| formula | symmetry | theory | modulus of rigidity (G) [GPa] | elastic modulus (E) [GPa] |
|---|---|---|---|---|
| SnSb₃ | Im-3m, #229 | r2SCAN+rVV10 | 36 | 90 |
| rock salt tin monocarbide | - | r2SCAN+rVV10 | 116 | 277 |
| LiSi₂P₃ | Cmc2₁, #36 | r2SCAN+rVV10 | 39 | 99 |
| La₄SnBi₂ | I-42d, #122 | r2SCAN+rVV10 | 27 | 69 |
| SiAsSe | P-1 | r2SCAN+rVV10 | 11 | 29 |
| chalcopyrite silver selenogallate | - | r2SCAN+rVV10 | 15 | 41 |
| CuHg2AlS4 | I-42m | r2SCAN meta-GGA | 21 | 59 |
| PrGeO | R-3m, #166 | r2SCAN meta-GGA | 53 | 133 |
| Ca2BiMnO6 | Cmc21 | r2SCAN meta-GGA | 33 | 85 |
| La3SnO | Pm-3m | r2SCAN meta-GGA | 37 | 95 |
| CdBiP | C2, #5 | r2SCAN+rVV10 | 16 | 43 |
| ordered Ga₀.₅Al₀.₅Sb | R3m, #160 | r2SCAN+rVV10 | 33 | 84 |
| K2NiF4-type Sr₂VO₄ | - | r2SCAN+U | 74 | 186 |
| HgAl₄As₄S | R3m, #160 | r2SCAN meta-GGA | 38 | 98 |
| La₂NiRhO₆ | P2₁/c, #14 | r2SCAN meta-GGA | 62 | 165 |
| Y5GeS4 | I4/m | r2SCAN meta-GGA | 56 | 140 |
| K₃Ta₂O₇ | I4/mmm, #139 | r2SCAN meta-GGA | 57 | 144 |
| Zr₃Pd₄Ge₄ | Immm, #71 | r2SCAN meta-GGA | 74 | 193 |
| cubic perovskite strontium cobaltate | Pm-3m, #221 | r2SCAN meta-GGA | 74 | 192 |
| SrGe₃ | I4/mmm, #139 | r2SCAN meta-GGA | 36 | 87 |
| Na₂Zn₃F₈ | C2/m, #12 | r2SCAN meta-GGA | 20 | 54 |
| cadmium diarsenide (CdAs₂) | P-3m1, #164 | r2SCAN+D4 | 22 | 59 |
| Sr₂Ir₂Sn | C2/c, #15 | r2SCAN+rVV10 | 37 | 97 |
| CuNiMnO₄ | Imma, #74 | r2SCAN+U | 41 | 113 |